Computed values

1. Sr3MgHf2Zr2Sb8 (space group C2/m): r²SCAN (remark: doubtful) DOS within ~0.4 eV of E_F 0.217 states/eV per atom
2. pentacopper silicide (space group No. 8): r²SCAN DOS within ~0.4 eV of E_F 0.287 states/eV per atom
3. In3Ir5 (space group No. 65): r²SCAN+rVV10 DOS within ~0.4 eV of E_F 0.811 states/eV per atom
4. Cs2NbBr2I4 (space group C2/m), (001) surface, 13.1 Å film: GGA-PBEsol work function φ 4.16 eV
5. InCuAgY (space group No. 216), neutral antisite Cu on the Y sublattice, simulation box of 32 atoms: HSE06 DOS within ~0.4 eV of E_F 0.301 states/eV per atom
6. CdCu2SiS4 (space group No. 121), (100) surface plane, 5.4-Å-thick slab: r²SCAN+SOC IP 5.74 eV
7. Ga4RhIr2 (space group No. 139), neutral H in an interstitial position, 28-atom supercell, referenced to the pure elements: GGA-PBEsol energy of formation 0.36 eV
8. ThSi2-type YSi2 (space group I41/amd), K substituting for Y, 25% K: HSE06 DOS within ~0.4 eV of E_F 0.297 states/eV per atom